crystal; case; method; remark; energy change from the bare film (per HCl taken up, negative if favorable) [eV]
T-phase (P42/nmc) HfO₂ (112) film with 8 layers of metal ions and vacuum on both sides; orientation given for a 3.6 × 3.6 × 5.2 Å bulk cell, each surface carrying 3 adsorbed HCl per 36 Å²; LDA on r2SCAN+rVV10 geometries; "not checked against measurements; the bare film is only metastable; it may have no barrier to the lower form; only metastable"; -1.921